| compound | space group | case | experiment | method | remark | result |
|---|---|---|---|---|---|---|
| ordered In0.125Al0.875N | Cm | substitutional carbon impurity at the aluminum site, ordered-alloy cell, site 4b, N coordination number 4, mean interatomic distance to these N atoms 1.89 Å | - | r²SCAN with HSE06 band edges | the host's gap may be too narrow; this method missed its lab check | donor level (1+/0) above E_v 3.30 eV; donor level (1+/0) below E_c 1.23 eV; acceptor level (0/1-) above E_v 3.94 eV; acceptor level (0/1-) below E_c 0.59 eV |
| single Re-for-W substitution in a freestanding 2H-WSe2 monolayer strained in plane to ε_xx = ε_yy = +4% | - | - | - | rev-vdW-DF2 | depends on the cell's size; such values missed their lab check | donor level (1+/0) above E_v 0.61 eV; donor level (1+/0) below E_c 0.48 eV; absolute (+1/0) transition level (vacuum level = 0) -4.81 eV; acceptor level (0/1-) above E_v 1.30 eV; acceptor level (0/1-) below E_c -0.21 eV; absolute (0/-1) transition level (vacuum level = 0) -4.12 eV |
| 4H-SiC | P63mc | Ta on C's site, on the 2a site with 4 Si neighbours at a mean 1.89 Å | - | DD-RSH-CAM | spin-orbit coupling matters here, and is left out; less sure for a partly filled d or f shell | acceptor level (0/1-) above E_v 2.86 eV; acceptor level (0/1-) below E_c 0.48 eV |
| In-for-Ga substitution in a freestanding monolayer of GaS | - | - | - | r²SCAN+rVV10 | the carrier is lower when delocalised; such values missed their lab check | acceptor level (0/1-) above E_v 3.19 eV; acceptor level (0/1-) below E_c -0.38 eV; absolute (0/-1) transition level (vacuum level = 0) -3.30 eV |
| monoclinic hafnium dioxide | - | substitutional fluorine impurity at the oxygen site complexed with a substitutional fluorine impurity at the oxygen site, lowest-energy structure taken separately for each charge | - | HSE06 | the pair may not be bound; not checked against measurements | transition level (2+/0) above E_v 5.23 eV; pressure coefficient of the (+2/0) charge transition level with respect to the valence band edge -12 meV/GPa; ∂(E_CBM − ε(+2/0))/∂P 12 meV/GPa |
| S-site Pd in free-standing 1T-SnS2 single layer | - | - | - | r²SCAN+rVV10 | the same atoms are lower as another defect; such values missed their lab check | double donor level (2+/1+) above E_v -0.08 eV; double donor level (2+/1+) below E_c 2.04 eV; absolute (+2/+1) transition level (vacuum level = 0) -7.20 eV |
| wurtzite gallium(III) nitride | P63mc | substitutional barium impurity at the gallium site | - | DD-RSH-CAM | this method missed its lab check | donor level (1+/0) above E_v 0.96 eV; donor level (1+/0) below E_c 2.67 eV; acceptor level (0/1-) above E_v 1.48 eV; acceptor level (0/1-) below E_c 2.16 eV |
| c-boron nitride | - | substitutional iron impurity at the boron site | - | DD-RSH-CAM | less sure for a partly filled d or f shell; a charge may not be stable; this method missed its lab check | double donor level (2+/1+) above E_v 0.04 eV; double donor level (2+/1+) below E_c 6.50 eV; donor level (1+/0) above E_v 0.19 eV; donor level (1+/0) below E_c 6.35 eV |
| wurtzite zinc(II) oxide | P63mc | substitutional silver impurity at the zinc site, net spin moment: 1 μB for charge 0, 0 μB for charge -1 | ZnO (P63mc): defect level above the valence band = 200 meV (for Ag, acceptor, on Zn site), defect level below the conduction band = 0.23 eV (for Ag, acceptor, on Zn site) | DD-r²SCAN | - | acceptor level (0/1-) above E_v 1.50 eV; acceptor level (0/1-) below E_c 1.84 eV |
| Si on Se's site in free-standing monolayer 1T-PtSe2 | - | - | - | dielectric-dependent range-separated hybrid r²SCAN | such values missed their lab check | donor level (1+/0) above E_v 0.31 eV; donor level (1+/0) below E_c 2.16 eV; absolute (+1/0) transition level (vacuum level = 0) -6.13 eV; acceptor level (0/1-) above E_v 1.96 eV; acceptor level (0/1-) below E_c 0.52 eV; absolute (0/-1) transition level (vacuum level = 0) -4.49 eV |
| Ru on Mo's site beside a vacancy of S in free-standing monolayer 2H-MoS2 | - | - | - | dielectric-dependent range-separated hybrid r²SCAN | such values missed their lab check | donor level (1+/0) above E_v 0.74 eV; donor level (1+/0) below E_c 2.01 eV; absolute (+1/0) transition level (vacuum level = 0) -5.92 eV; acceptor level (0/1-) above E_v 2.16 eV; acceptor level (0/1-) below E_c 0.60 eV; absolute (0/-1) transition level (vacuum level = 0) -4.50 eV |
| WO3 | P21/c | Zr on W's site | - | DD-RSH-CAM | less sure for a partly filled d or f shell | double donor level (2+/1+) above E_v 1.38 eV; double donor level (2+/1+) below E_c 2.51 eV |
| monoclinic ZrO2 | P21/c | interstitial Cl | - | r²SCAN with HSE06 band edges | a lower state may be missing; a charge may not be stable; the host's gap may be too narrow | donor level (1+/0) above E_v 1.79 eV; donor level (1+/0) below E_c 3.42 eV; acceptor level (0/1-) above E_v 1.89 eV; acceptor level (0/1-) below E_c 3.32 eV |
| cubic scandium(III) oxide | Ia-3 | interstitial magnesium atom | - | HSE06 | a lower state may be missing; the carriers may be the host's own; the host's gap may be too narrow; this method missed its lab check | double donor level (2+/1+) above E_v 4.85 eV; double donor level (2+/1+) below E_c 0.87 eV; donor level (1+/0) above E_v 5.14 eV; donor level (1+/0) below E_c 0.59 eV |
| orthorhombic Sb2Se3 | Pnma | C on Sb's site, on the 4c site with 5 Se neighbours at a mean 2.84 Å | - | G0W0@r²SCAN + r²SCAN+rVV10 relaxation energies | not converged with the cell's size; not checked against measurements | donor level (1+/0) above E_v 1.05 eV |
| α-Al2O3 | R-3c | interstitial Mo | - | r²SCAN with HSE06 band edges | a lower state may be missing; less sure for a partly filled d or f shell; a charge may not be stable; the host's gap may be too narrow | transition level (0/4-) above E_v 7.88 eV; transition level (0/4-) below E_c 0.23 eV |
| zinc blende gallium(III) phosphide | F-43m | substitutional iron impurity at the gallium site | GaP (F-43m): defect level above the valence band = 0.7 eV (for Fe, deep acceptor, Fe3+/Fe2+, thermal activation energy, p-type, resistivity versus temperature), defect level below the conduction band = 0.26 eV (for Fe, second acceptor, substitutional, DLTS) | HSE06 | less sure for a partly filled d or f shell; a charge may not be stable; this method missed its lab check | double acceptor level (1-/2-) above E_v 2.25 eV; double acceptor level (1-/2-) below E_c 0.01 eV |
| c-silicon | - | sulfur on a lattice site | Si (Fd-3m): defect level below the conduction band = 318 meV (for S, double donor, neutral state D0 (0/+), substitutional), defect level below the conduction band = 0.3 eV (for S, donor, dilute sulfur doping) | G0W0@r²SCAN + r²SCAN relaxation energies | not converged with the cell's size; not checked against measurements | double donor level (2+/1+) above E_v 0.52 eV; donor level (1+/0) above E_v 0.98 eV |
| Cr on Zr's site in free-standing monolayer 1T-ZrS2 | - | - | - | dielectric-dependent range-separated hybrid r²SCAN | such values missed their lab check | transition level (1+/1-) above E_v 0.76 eV; transition level (1+/1-) below E_c 2.10 eV; absolute (+1/-1) transition level (vacuum level = 0) -6.75 eV |
| alpha-TeO2 | P41212 | interstitial C | - | HSE06 | a lower state may be missing; the host's gap may be too narrow; this method missed its lab check | transition level (4+/2+) above E_v 1.97 eV; transition level (4+/2+) below E_c 2.24 eV; transition level (2+/0) above E_v 2.75 eV; transition level (2+/0) below E_c 1.46 eV; acceptor level (0/1-) above E_v 3.09 eV; acceptor level (0/1-) below E_c 1.11 eV |
| zinc blende Si0.5Ge0.5 | - | substitutional chromium impurity at the silicon site, ordered alloy, total magnetic moment 2 μB for q = 0 and 3 μB for q = -1 | - | HSE06 | may be a broken-symmetry spin state | acceptor level (0/1-) above E_v 0.64 eV; acceptor level (0/1-) below E_c 0.46 eV |
| sinoite (disilicon dinitride oxide) | - | substitutional phosphorus impurity at the oxygen site | - | G0W0@r²SCAN + r²SCAN relaxation energies | an unsure finite-size correction; the host's gap may be too narrow; not converged with the cell's size; not checked against measurements | double donor level (2+/1+) above E_v 0.65 eV |
| beta-Si3N4 | P63/m | C on N's site, in its lowest form at each charge | - | DD-r²SCAN | not checked against measurements | donor level (1+/0) above E_v 1.43 eV; pressure coefficient of the (+1/0) charge transition level with respect to the valence band edge 17 meV/GPa; ∂(E_CBM − ε(+1/0))/∂P -3 meV/GPa |
| wurtzite AlN | P63mc | Hf on Al's site, in its lowest form at each charge | - | HSE06 | not checked against measurements | donor level (1+/0) above E_v 4.93 eV; pressure coefficient of the (+1/0) charge transition level with respect to the valence band edge 10 meV/GPa; ∂(E_CBM − ε(+1/0))/∂P 34 meV/GPa |